DFT results

Compound	Symmetry	Theory	Length of lattice vector a [Å]	Unit-cell edge length b [Å]	Length of lattice vector c [Å]
Pd2F5	P-1	PBEsol	5.028	5.928	6.923
cation-ordered orthorhombic zinc titanium nitride	-	r²SCAN	5.653	6.525	5.188